Q: What does PET-MAD-S 1.6 (machine-learned potential) give for intermetallic ZrNbGa4 (space group F-43m, #216)?
A: The GH is 71.35 GPa, the E_Hill is 180.7 GPa, the elastic stiffness constant C11 is 214.3 GPa, the elastic stiffness constant C12 is 86.36 GPa, the elastic stiffness constant C44 is 76.72 GPa and the max. Γ phonon freq. (computed cell) is 322.8 cm⁻¹.

Q: What does PET-MAD-S 1.6 (machine-learned potential) give for AlZr4AsN2 (space group P-6m2, #187)?
A: The GH is 98.94 GPa, the E_Hill is 241.4 GPa, the elastic stiffness constant C11 is 252.4 GPa, the elastic stiffness constant C12 is 62.88 GPa, the elastic stiffness constant C13 is 105.1 GPa and the elastic stiffness constant C33 is 245.2 GPa.

Task: estimate the PET-OMat-S (machine-learned potential) result for ordered MnS0.75Se0.25 (space group Cm, #8) (remark: not the ground state).
Answer: GH 19.30 GPa, E_Hill 51.53 GPa, polycrystalline Poisson's ratio ν (Hill average) 0.335, longitudinal wave velocity of the polycrystalline aggregate 4.714 km s⁻¹, polycrystalline shear wave velocity 2.346 km s⁻¹ and elastic Debye temperature θD 274.1 K

Q: What does GGA-PBEsol give for MgCaSrPAs (space group Cmc2_1, #36)?
A: The GH is 30.16 GPa, the E_Hill is 74.29 GPa, the polycrystalline Poisson's ratio ν (Hill average) is 0.232, the longitudinal wave velocity of the polycrystalline aggregate is 5.045 km s⁻¹ and the polycrystalline shear wave velocity is 2.981 km s⁻¹.

Task: estimate the PET-OMat-S (machine-learned potential) result for intermetallic BaRh2Cd (space group R-3m, #166).
Answer: GH 19.44 GPa, E_Hill 52.35 GPa, elastic stiffness constant C11 143.4 GPa, elastic stiffness constant C12 73.15 GPa, elastic stiffness constant C13 15.57 GPa and elastic stiffness constant C33 71.63 GPa

Task: estimate the EAM (force field) result for ordered Zr0.75Ti0.25AuAl (space group C2/m, #12) (remark: doubtful: it relaxed to a cell whose proportions differ from the given one's by over 8%).
Answer: GH 23.45 GPa, E_Hill 65.55 GPa, max. Γ phonon freq. (computed cell) 241.8 cm⁻¹, polycrystalline Poisson's ratio ν (Hill average) 0.398, longitudinal wave velocity of the polycrystalline aggregate 3.983 km s⁻¹ and polycrystalline shear wave velocity 1.641 km s⁻¹

Task: estimate the PET-OMat-S+D3(BJ) (machine-learned potential) result for the calcium mercury oxide Ca2HgO3 (space group R-3m, #166).
Answer: GH 41.83 GPa, E_Hill 108.1 GPa, elastic stiffness constant C11 134.7 GPa, elastic stiffness constant C12 49.01 GPa, elastic stiffness constant C13 43.83 GPa and elastic stiffness constant C33 265.1 GPa

Task: estimate the PET-OMAD-S (machine-learned potential) result for intermetallic RhPt (space group P4/nmm, #129).
Answer: GH 115.2 GPa, E_Hill 304.3 GPa, elastic stiffness constant C11 475.3 GPa, elastic stiffness constant C12 159.8 GPa, elastic stiffness constant C13 219.3 GPa and elastic stiffness constant C33 392.0 GPa

Q: What does SG4 give for Na2Li2CaP2 (space group R-3m)?
A: The GH is 28.87 GPa, the E_Hill is 69.11 GPa, the elastic stiffness constant C11 is 89.55 GPa, the elastic stiffness constant C12 is 19.02 GPa and the elastic stiffness constant C13 is 21.51 GPa.

Q: What does PET-OMAD-S (machine-learned potential) give for the titanium hafnium molybdenum carbide TiHfMoC3 (space group Imm2, #44)?
A: The GH is 150.3 GPa, the E_Hill is 377.9 GPa, the polycrystalline Poisson's ratio ν (Hill average) is 0.257, the longitudinal wave velocity of the polycrystalline aggregate is 7.047 km s⁻¹, the polycrystalline shear wave velocity is 4.028 km s⁻¹ and the elastic Debye temperature θD is 604.6 K.

Task: estimate the GGA-PBEsol result for HfPt2O6 (space group P-31m).
Answer: GH 95.12 GPa, E_Hill 250.6 GPa, elastic stiffness constant C11 404.9 GPa, elastic stiffness constant C12 207.1 GPa and elastic stiffness constant C13 189.9 GPa

Task: estimate the SevenNet-l3i5+D3(BJ) (machine-learned potential) result for ordered ScCuSTe0.5Se0.5 (space group Cm, #8).
Answer: GH 25.32 GPa, E_Hill 66.92 GPa, max. Γ phonon freq. (computed cell) 297.5 cm⁻¹, formation energy referenced to the C2/m phases of ScCuSSe and ScCuSTe 12.25 meV per atom, polycrystalline Poisson's ratio ν (Hill average) 0.321 and longitudinal wave velocity of the polycrystalline aggregate 4.349 km s⁻¹

Q: What does PET-OMat-S (machine-learned potential) give for intermetallic TaPt (space group P4/mmm, #123)?
A: The GH is 121.9 GPa, the E_Hill is 311.7 GPa, the elastic stiffness constant C11 is 473.3 GPa, the elastic stiffness constant C12 is 81.65 GPa, the elastic stiffness constant C13 is 137.6 GPa and the elastic stiffness constant C33 is 453.2 GPa.

Task: estimate the MACE-MPA-0 (machine-learned potential) result for intermetallic Co5Al4Sn (space group P4/mmm, #123).
Answer: GH 90.13 GPa, E_Hill 231.8 GPa, elastic stiffness constant C11 277.0 GPa, elastic stiffness constant C12 133.9 GPa, elastic stiffness constant C13 137.6 GPa and elastic stiffness constant C33 254.1 GPa

Q: What does SevenNet-0 (machine-learned potential) give for the sodium bismuth indium telluride Na2BiInTe4 (space group P2/m, #10)?
A: The GH is 12.09 GPa, the E_Hill is 31.49 GPa, the polycrystalline Poisson's ratio ν (Hill average) is 0.302, the longitudinal wave velocity of the polycrystalline aggregate is 2.749 km s⁻¹, the polycrystalline shear wave velocity is 1.465 km s⁻¹ and the elastic Debye temperature θD is 152.8 K.

Task: estimate the PET-OMAD-S (machine-learned potential) result for intermetallic NbZn2Ag (space group P4/mmm, #123).
Answer: GH 53.19 GPa, E_Hill 140.4 GPa, elastic stiffness constant C11 197.2 GPa, elastic stiffness constant C12 101.7 GPa, elastic stiffness constant C13 99.96 GPa and elastic stiffness constant C33 175.1 GPa

Q: What does PET-OMAD-S (machine-learned potential) give for Al3GaPN3 (space group Pm, #6)?
A: The GH is 75.52 GPa, the E_Hill is 193.9 GPa, the polycrystalline Poisson's ratio ν (Hill average) is 0.284, the Vickers hardness (empirical model) is 11.40 GPa, the longitudinal wave velocity of the polycrystalline aggregate is 8.227 km s⁻¹ and the polycrystalline shear wave velocity is 4.521 km s⁻¹.

Task: estimate the PET-OMat-S (machine-learned potential) result for intermetallic Zr5VAu2 (space group P-4m2, #115) (remark: not the ground state).
Answer: GH 54.68 GPa, E_Hill 141.4 GPa, max. Γ phonon freq. (computed cell) 240.6 cm⁻¹, formation energy referenced to the Pm-3n phases of V3Au and Zr3Au 40.23 meV per atom, polycrystalline Poisson's ratio ν (Hill average) 0.293 and longitudinal wave velocity of the polycrystalline aggregate 4.480 km s⁻¹

Task: estimate the EAM (force field) result for intermetallic Ti5MoCo4 (space group P4/mmm, #123).
Answer: GH 44.90 GPa, E_Hill 121.2 GPa, elastic stiffness constant C11 155.8 GPa, elastic stiffness constant C12 123.8 GPa, elastic stiffness constant C13 123.6 GPa and elastic stiffness constant C33 155.7 GPa

Q: What does GGA-PBEsol give for the zirconium oxide ZrO2 (space group P4_2/nmc, #137)?
A: The GH is 76.84 GPa, the E_Hill is 203.2 GPa, the elastic stiffness constant C11 is 372.6 GPa, the elastic stiffness constant C12 is 223.3 GPa and the elastic stiffness constant C13 is 65.34 GPa.
Experimentally, it has a Young's modulus of 205 GPa (298 K, partially stabilised with 3 mol% Y2O3). Experimentally, ZrO2 (monoclinic, P21/c) has a shear modulus of 96.5 GPa.

Q: What does PET-OMAD-S (machine-learned potential) give for chalcopyrite SnCdSb2?
A: The GH is 21.19 GPa, the E_Hill is 54.92 GPa, the elastic stiffness constant C11 is 64.24 GPa, the elastic stiffness constant C12 is 36.06 GPa, the elastic stiffness constant C13 is 35.23 GPa and the elastic stiffness constant C33 is 61.73 GPa.

Q: What does SevenNet-0 (machine-learned potential) give for Hf2TiN (space group P63/mmc)?
A: The GH is 40.25 GPa, the E_Hill is 110.0 GPa, the elastic stiffness constant C11 is 236.6 GPa, the elastic stiffness constant C12 is 122.4 GPa, the elastic stiffness constant C13 is 96.98 GPa and the elastic stiffness constant C33 is 160.0 GPa.

Task: estimate the GAM result for Hg4MgZnSe4Te2 (space group C222).
Answer: GH 13.78 GPa, E_Hill 36.36 GPa, max. Γ phonon freq. (computed cell) 229.0 cm⁻¹, polycrystalline Poisson's ratio ν (Hill average) 0.320, longitudinal wave velocity of the polycrystalline aggregate 2.888 km s⁻¹ and polycrystalline shear wave velocity 1.487 km s⁻¹

Q: What does SevenNet-0+D3(BJ) (machine-learned potential) give for HgHfI6 (space group R-3)?
A: The GH is 5.04 GPa, the E_Hill is 14.11 GPa, the elastic stiffness constant C11 is 32.00 GPa, the elastic stiffness constant C12 is 20.15 GPa, the elastic stiffness constant C13 is 17.50 GPa and the elastic stiffness constant C33 is 36.41 GPa.

Q: What does PET-OMat-S (machine-learned potential) give for intermetallic LaRh2ZnIn2 (space group Cccm, #66)?
A: The GH is 31.31 GPa, the E_Hill is 84.60 GPa, the max. Γ phonon freq. (computed cell) is 241.4 cm⁻¹, the polycrystalline Poisson's ratio ν (Hill average) is 0.351, the longitudinal wave velocity of the polycrystalline aggregate is 3.990 km s⁻¹ and the polycrystalline shear wave velocity is 1.912 km s⁻¹.

Task: estimate the GGA-PBEsol result for Ti4TaCu3 (space group P4/mmm).
Answer: GH 33.13 GPa, E_Hill 92.27 GPa, elastic stiffness constant C11 165.1 GPa, elastic stiffness constant C12 118.0 GPa, elastic stiffness constant C13 136.8 GPa and elastic stiffness constant C33 194.8 GPa

Q: What does PET-OMAD-S (machine-learned potential) give for In5GaAs2Bi4 (space group C2)?
A: The GH is 16.12 GPa, the E_Hill is 42.67 GPa, the polycrystalline Poisson's ratio ν (Hill average) is 0.323, the longitudinal wave velocity of the polycrystalline aggregate is 3.019 km s⁻¹, the polycrystalline shear wave velocity is 1.542 km s⁻¹ and the elastic Debye temperature θD is 159.9 K.

Task: estimate the GGA-PBEsol result for K2SCl4 (space group I4/mmm).
Answer: GH 7.53 GPa, E_Hill 18.95 GPa, elastic stiffness constant C11 26.84 GPa, elastic stiffness constant C12 6.38 GPa and elastic stiffness constant C13 6.97 GPa

Q: What does GGA-PBEsol give for Pb4SSe3 (space group P4/mmm)?
A: The GH is 30.80 GPa, the E_Hill is 77.86 GPa, the elastic stiffness constant C11 is 95.84 GPa, the elastic stiffness constant C12 is 59.72 GPa, the elastic stiffness constant C13 is 12.13 GPa and the elastic stiffness constant C33 is 135.5 GPa.

Task: estimate the MACE-MPA-0 (machine-learned potential) result for ordered BaZn1.5Cd0.5O3 (space group C2, #5).
Answer: GH 40.67 GPa, E_Hill 105.4 GPa, max. Γ phonon freq. (computed cell) 514.7 cm⁻¹, formation energy referenced to the Immm phases of BaZn2O3 and BaCd2O3 15.01 meV per atom, polycrystalline Poisson's ratio ν (Hill average) 0.296 and longitudinal wave velocity of the polycrystalline aggregate 4.692 km s⁻¹

Task: estimate the GGA-PBEsol result for ZrGe2N4 (space group R3m, #160).
Answer: GH 76.02 GPa, E_Hill 200.8 GPa, elastic stiffness constant C11 321.6 GPa, elastic stiffness constant C12 155.4 GPa and elastic stiffness constant C13 126.4 GPa

Q: What does PET-OMat-S (machine-learned potential) give for intermetallic AgCu2Bi (space group Pmmn, #59)?
A: The GH is 15.09 GPa, the E_Hill is 42.44 GPa, the polycrystalline Poisson's ratio ν (Hill average) is 0.406, the longitudinal wave velocity of the polycrystalline aggregate is 3.066 km s⁻¹, the polycrystalline shear wave velocity is 1.220 km s⁻¹ and the elastic Debye temperature θD is 156.5 K.